Simulation summary

When the (110) CoCr₂Se₄ surface in C2/m, monoclinic (10.2 Å thick) is calculated with hybrid DFT (HSE06) (remark: doubtful: it includes the strain energy of another functional's geometry), the surface formation energy is 0.69 J/m².